Formula	Space group	Case	Method	Result
MgLa2GeO6	R-3	-1% biaxial strain in the (0001) plane	DD-PBE0	calculated smallest valence-to-conduction band gap at the same k-point 6.627 eV
Co₂RuSi₂	R3m	-	PET-OMat-S (machine-learned potential)	V/N 11.8 A^3/atom
Mg₃Pd₄Ga₂	P3̄m1	biaxially strained by -1.2% in the (0001) plane	SOGGA	calculated band-gap energy 0.00 eV
CuInSn2O6	R3	-	MS2	calculated band-gap energy 0.00 eV
LaPtAuCd2	P4/nmm	-	PBEsol	formation enthalpy -0.53 eV per atom
Fe₂TeSeS₂	Pm	biaxially strained by +3% in the (100) plane	r2SCAN	maximum distance from Se to its first-shell neighbors 2.588 Å; out-of-plane strain ε_⊥ for the (100) orientation -1.668 %
ordered Ge₆.₅Si₀.₅C	Cm	-3% strain along [001], no Poisson relaxation	r2SCAN	mean nearest-neighbor separation 2.217 Å; d_min(Si–first shell) 2.308 Å; maximum distance from Si to its first-shell neighbors 2.400 Å
Ru₇Co	Fm3̄m	biaxially strained by -1.6% in the (001) plane	r2SCAN	crystal density 12.30 g/cm³; mean nearest-neighbor separation 2.608 Å; d_min(Ru–first shell) 2.608 Å; maximum distance from Ru to its first-shell neighbors 2.649 Å; out-of-plane strain ε_⊥ for the (001) orientation 1.451 %
Sc₂CoCGe	C2/m	-	PBEsol	formation enthalpy -0.55 eV per atom
palladium monotelluride (PdTe)	F4̄3m	-	rSCAN	DOS near E_F (about ±0.2 eV) 0.795 states/eV per atom; relative energy E_rel (reference: P63/mmc structure) 189.2 meV per atom
In₃AlSbP₂As	Ima2	biaxially strained by +2% in the (001) plane	mBJ	calculated band-gap energy 0.66 eV
CoNi5	P4/mmm	+1% biaxial strain in the (001) plane	HSE06	magnetic moment per atom 1.00 μB per atom